r²SCAN run on HgCdF4 (P4/mmm) finished: high-frequency dielectric constant ε_∞ (r2SCAN) = 2.99
r²SCAN run on Ba3Hf2O7 (I4/mmm) finished: high-frequency dielectric constant ε_∞ (r2SCAN) = 4.16
r²SCAN run on Cd7Te6S (R3m) finished: high-frequency dielectric constant ε_∞ (r2SCAN) = 7.40
r²SCAN run on NaBa4Lu3H6O6 (R-3) finished: high-frequency dielectric constant ε_∞ (r2SCAN) = 3.74
r²SCAN run on Zn2In2GaAs3Te2 (C2) finished: high-frequency dielectric constant ε_∞ (r2SCAN) = 10.53
r²SCAN run on Lu3AlO6 (R-3) finished: high-frequency dielectric constant ε_∞ (r2SCAN) = 3.72
r²SCAN run on CsInW2O8 (P-3m1) finished: high-frequency dielectric constant ε_∞ (r2SCAN) = 2.69
r²SCAN run on CaTi2O5 (Pnma) finished: high-frequency dielectric constant ε_∞ (r2SCAN) = 3.71
r²SCAN run on LaBiAl2O6 (Cmc21) finished: high-frequency dielectric constant ε_∞ (r2SCAN) = 4.96
r²SCAN run on Y2O2Te (Amm2) finished: high-frequency dielectric constant ε_∞ (r2SCAN) = 5.61
r²SCAN run on HgIn2S4 (R3m) finished: high-frequency dielectric constant ε_∞ (r2SCAN) = 7.82
r²SCAN run on GeSeS (P21/c) finished: high-frequency dielectric constant ε_∞ (r2SCAN) = 5.10